Calculated properties

1. MoFePtNi (P4mm), (110) surface, 7.6 Å film: PET-OMat-S (machine-learned potential) surface energy 2.30 J m⁻²
2. zinc-blende CdSe (F-43m), (110) surface, 6.6 Å film: PET-MAD-S 1.6 (machine-learned potential) surface energy 0.40 J m⁻²
3. W3Mo2 (No. 12), (100)-oriented surface, 6.4-Å-thick slab: DFT (r2SCAN) (remark: doubtful: it includes the strain energy of another functional's geometry) surface energy 3.80 J m⁻²
4. CoNiGeSi (No. 31), (010)-oriented surface, 15.8-Å-thick slab: SevenNet-0 (machine-learned potential) surface energy 1.61 J m⁻²
5. TiAl2 (No. 63), (001)-oriented surface, 9.4-Å-thick slab: DFT (r2SCAN) (remark: doubtful: it includes the strain energy of another functional's geometry) surface energy 1.83 J m⁻²
6. rock-salt ZnO (Fm-3m), (001) surface, 8.5 Å film: DFT-PBEsol surface energy 0.76 J m⁻²
7. aluminum tantalate (No. 12), (001)-oriented surface, 6.2-Å-thick slab: DFT-PBE surface energy 0.70 J m⁻²
8. monoclinic sodium hydroxide, (010)-oriented surface, 15.2-Å-thick slab: r²SCAN+D3(BJ) (remark: doubtful: it includes the strain energy of another functional's geometry) surface energy 0.65 J m⁻²
9. CdSnO3 (C2/m), (100) surface, 11.6 Å film: DFT-PBE surface energy 0.71 J m⁻²
10. B20 RuGe (No. 198), (001)-oriented surface, 9.8-Å-thick slab: TPSS (remark: doubtful: it includes the strain energy of another functional's geometry) surface energy 1.86 J m⁻²
11. TaMo (No. 65), (010)-oriented surface, 9.3-Å-thick slab: DFT (LDA) (remark: doubtful: it includes the strain energy of another functional's geometry) surface energy 2.90 J m⁻²
12. CsNC (No. 38), (010)-oriented surface, 17.2-Å-thick slab: r²SCAN+D4 surface energy 0.19 J m⁻²
13. rock-salt scandium nitride (No. 225), (110)-oriented surface, 6.4-Å-thick slab: DFT-PBE surface energy 2.47 J m⁻²
14. Te8S (No. 5), (100)-oriented surface, 3.7-Å-thick slab: DFT-PBE (remark: doubtful: it includes the strain energy of another functional's geometry) surface energy 0.16 J m⁻²
15. Al2NP (P3m1), (11-20) surface, 7.0 Å film: DFT-PBE surface energy 0.36 J m⁻²
16. bcc indium, (110)-oriented surface, 13.5-Å-thick slab: DFT-PBE surface energy 0.32 J m⁻²; vs expt.: In (I4/mmm): mean surface energy = 0.63 J/m² (generally measured just below melting point)